Calculated properties

transition-state theory on ωB97M-V//r2SCAN+rVV10 gives the reaction C2H2N3* + H2 → triazole + H* at a full inhibitor layer of 1,2,4-triazole (bound by triazole + OH* → C2H2N3* + H2O; 3.4 per nm²) on a-SiO$_{2}$ with an OH site density of 4.1 sites/nm² (1.45 nm² cell, gas at 10 Pa) (remark: r2SCAN+rVV10 missed its lab check on layers' densities and losses; one patch of a glass that a learned potential made; the loss may only thin the layer; the slab has a lower form) a log10(r$_{net}$ / s⁻¹) per site at 150 °C, competing reactions neglected of -15.9, a log10(r$_{net}$ / s⁻¹) per site at 250 °C, competing reactions neglected of -12.4, a log10(r$_{net}$ / s⁻¹) per site at 350 °C, competing reactions neglected of -10.0 and a log10(r$_{net}$ / s⁻¹) per site at 450 °C, competing reactions neglected of -8.3.
transition-state theory on HSE06-D3(BJ)//r2SCAN+rVV10 predicts that the reaction O-H* + Mo(MeCp)(CO)2(NO) → O-Mo(CO)2(NO)* + MeCpH (Mo(MeCp)(CO)2(NO) = dicarbonyl(methylcyclopentadienyl)(nitrosyl)molybdenum) at a full inhibitor layer of aniline (bound by aniline + OH* → C6H6N* + H2O; 4.5 per nm²), less one molecule per cell, on a-Al$_{2}$O$_{3}$ with an OH site density of 7.2 sites/nm² (1.11 nm² cell, gas at 10 Pa) (remark: not checked against measurements; from a constrained structure, not a true saddle; one patch of a glass that a learned potential made; the final products' energy is unknown; the slab has a lower form; with estimated vibrations) has a log10(r$_{net}$ / s⁻¹) per site at 150 °C, competing reactions neglected of -53.3, a log10(r$_{net}$ / s⁻¹) per site at 250 °C, competing reactions neglected of -43.5 and a log10(r$_{net}$ / s⁻¹) per site at 350 °C, competing reactions neglected of -36.9.